First-principles data

1. low-density a-InGaZnO4 model with ρ = 5.24 g·cm⁻³, In atom (bonded to 5 O; 3.37 Å from the defect) at an O vacancy holding two H (charge +2; as one H on metal and a hydroxyl; the missing O was bonded to 2 In and 2 Zn; nearest metals In at 2.0 Å, In at 2.2 Å, Zn at 2.2 Å, Zn at 2.3 Å and Ga at 3.4 Å): r²SCAN (remark: such values missed their lab check, which had only other elements; a learned potential made the glass) ¹¹⁵In quadrupole coupling C_Q (eQV_zz/h) -229 MHz, asymmetry ηQ of the quadrupole coupling tensor 0.43